Simulation summary

r2SCAN+rVV10 with HSE06 band edges run on InAs(100)/RuP2(101) heterojunction finished: barrier height for holes going from InAs to RuP2 = 0.0455 eV, barrier height for electrons going from RuP2 to InAs = -0.710 eV